HSE06 hybrid DFT predicts that N_i–Si_Al in wurtzite aluminium nitride (charge +1, spin 1/2, about Cs symmetry, nucleus: Al with 4 N at 1.86 to 1.88 Å, 2.9 Å from the atom with the most spin) has an e²qQ/h of ²⁷Al of 7.04 MHz, a η of 0.29, a ∫(ρ↑ − ρ↓) dV over the atom's Voronoi cell of 0.000 electrons, a s-orbital spin population in the atom's PAW sphere of -0.001 electrons, a p contribution to the site's PAW-sphere spin magnetisation of -0.003 electrons and a d-orbital spin population in the atom's PAW sphere of 0.002 electrons.
HSE06 ΔSCF on r2SCAN+rVV10 geometries gives a Si atom (in SiH3; bonded to 3 H, and to O of the surface) of reacted Si2H6 (split into SiH3 (on Si) and H4OSi (with OH from the slab, with no bond to the surface)) on dimer-reconstructed Si0.5Ge0.5(100) bearing OH on Si and H on Ge in all dimers, in an alternating left-right pattern along the row (at a coverage of 0.82/nm²) (remark: its lab check passed, but had no case like this; one random arrangement of the alloy; other products may be lower) an E_B(Si 2p3/2) (adsorbate-free surface E_vac = 0, calibrated to one experimental line) of 106.57 eV and a binding energy offset of the silicon 2p3/2 photoemission peak from the substrate's own peak of 2.84 eV.
RPBE predicts that vacancy-mediated Zr diffusion on the Ni sublattice in fcc nickel (path: the lowest for long-range travel) has a migration barrier E_m of 1.17 eV.
harmonic transition-state theory on r2SCAN+rVV10//rev-vdW-DF2 predicts that the reaction AlH3(N(CH3)3)* → AlH3* + N(CH3)3* on Al-terminated γ-TiAl(110) precovered with 7.3 Br per nm² (slab area 1.37 × 10⁻¹⁴ cm² per cell) (remark: the same calculation in rev-vdW-DF2 missed its lab check on clean surfaces' barriers; the layer has a lower arrangement that the search missed; the barrier may be too high, as the path starts above the reactants' lowest state; the saddle has no imaginary mode on a rigid slab; the surface itself rearranges; counts from the reactant's rearranged layer; the top may be too high, as its layer is in a higher form than the reactant's; may include a further rebuilding of the surface; any barrier to entering the layer is left out; the slab's lower magnetic state isn't used; may be too fast, as any rise to the separated fragments isn't counted) has a log10 of the reactive uptake coefficient at 300 °C, excluding site blocking by the layer of 0.0.
PBEsol ΔSCF on r2SCAN+rVV10 geometries predicts that an F atom (in F3S, which has no bond to the surface; bonded to S; F-S 1.58 Å) of reacted SF6 (split into F3S (with no bond to the surface), F (on In), F (on As) and F (on Ga)) on clean In0.5Ga0.5As(110) (at a coverage of 0.69/nm²) (remark: not checked against measurements; the alloy is an ordered stand-in; other products may be lower; less sure, as electrons probably drifted into a level that the hole pulls down) has a F 1s binding energy shift relative to F bonded to S in gas-phase SF6 of -2.21 eV.
r2SCAN+rVV10 predicts that the band of the antisymmetric N-C stretch of CH3 bonded to N (mixed with the rock of CH3 bonded to N; 3 modes per cell) at the reacting site before the step O-Mo(NMe2)3* → O-MoH(NMe2)2* + MeN=CH2 (earlier: Mo(NMe2)4 binds at O-H and loses NMe2 as HNMe2) on α-cristobalite SiO2(101) slab bearing 4.9 single silanols (≡Si-OH) per square nanometer of surface (computational cell 1.6 nm² in area) (remark: such values missed their lab check in r2SCAN+rVV10) has a harmonic wave number of the lowest-energy mode in the band of 1151 cm^-1 and a maximum harmonic wavenumber among the band's modes of 1176 cm^-1.
binary-encounter-Bethe (BEB) theory on G0W0 levels//ωB97X-D3(BJ) gives gaseous AlCl3(SMe2) (name: trichloro(dimethyl sulfide)aluminium) (remark: not checked against measurements) a Maxwellian-averaged ionization rate coefficient at an electron temperature of 2 eV of 4.2e-16 m³/s, a Maxwellian-averaged ionization rate coefficient at an electron temperature of 3 eV of 4.1e-15 m³/s, a Maxwellian-averaged ionization rate coefficient at an electron temperature of 5 eV of 3e-14 m³/s and a Maxwellian-averaged ionization rate coefficient at an electron temperature of 10 eV of 1.6e-13 m³/s.
rev-vdW-DF2//r2SCAN+rVV10 predicts that the reaction Y(HCOO)2* + F* + HCOOH(g) → Y(HCOO)3* + HF(g) at a top Y atom (originally bonded to 3 O and 3 F) on fluorinated bixbyite Y2O3(111), with 3.1 F per nm² (1.94 nm² cell) (remark: not checked against measurements; a state may be metastable) has a reaction energy for uptake of the ligand of 0.19 eV.
LAK on r2SCAN geometries predicts that an O atom (bonded to 2 In and 2 Ga; to 1 In and 2 Ga without the defect; 2.52 Å from the defect) at an O vacancy with one H 2.7 Å away (charge -1; as H on metal; the missing O was bonded to 2 In and 2 Zn; the metals nearest to the vacant site are In at 1.7 Å, Zn at 1.9 Å, In at 2.0 Å, Zn at 2.7 Å and Ga at 3.6 Å) in amorphous In-Ga-Zn oxide (In:Ga:Zn = 5:1:6) (remark: such values missed their lab check; a learned potential made the glass; it may ionize in a larger cell; metals trap two of the electrons, and in HSE06 such forms are almost never as stable as charge +1) has a C_Q(¹⁷O) of -2.97 MHz.
optB88-vdW//rev-vdW-DF2 predicts that the surface reaction Al(CH3)F2_ads → AlF2_ads + CH3_ads over Mo(110) (remark: the same calculation in rev-vdW-DF2 missed its lab check; no saddle, as the path falls straight to the products) has a forward barrier on the proposed reaction coordinate, measured from the adsorbed reactant of 0.29 eV.
HISS predicts that a Si dangling bond (backed by three O) near the interface of SiO2 on Si(001) (model 2) (2.6 Å into the amorphous SiO2 from interface 1, total charge 0, reaction: Si• + NH3 → Si-NH2 + H) (remark: one path at one site in one model; the bonds that change differ from those named; the released atom ends up bonded, not free; only one step of a longer route, starting from an intermediate; not checked against measurements) has a ΔE_TS vs. DB⁰ + NH3(g) of 0.31 eV and a ΔE_FS vs. DB⁰ + NH3(g) of -0.77 eV.
HSE06 on r2SCAN geometries predicts that GaAs (F-43m) with F on 3.12% of the As sites (6.9×10²⁰ cm⁻³) (non-SOC calculation, ordered array of charge-neutral dopants, local symmetry C_2v, undoped lattice constants from r2SCAN) (remark: not checked against measurements; other states lie between the host-like edges) has a calculated doping-induced band gap change between the host-like band edges of 0.195 eV and a calculated gap between occupied and unoccupied bands of the doped supercell at the sampled k-points of 1.345 eV.